DFT results

Compound & Space group & System & Functional & Remark & Substitutional energy [eV] \\
\hline
Mo2SSe3 & P3m1, No. 156 & N substitutional on S, 1 in 4 & PBE+D3(BJ) & - & 1.9 \\
cubic perovskite KZnF3 & Pm-3m & Cu substituting for Zn, 1 in 8 & vdW-DF-cx & doubtful: it includes the strain energy of another functional's geometry & 3.0 \\